According to SevenNet-l3i5 (machine-learned potential), Ti2TaMo3 (space group P3m1) has a shear modulus (Hill average) of 39.24 GPa, a Young's modulus (Hill average) of 110.2 GPa, an elastic constant C11 of 246.3 GPa, an elastic constant C12 of 173.5 GPa, an elastic constant C13 of 156.7 GPa and an elastic constant C33 of 257.5 GPa.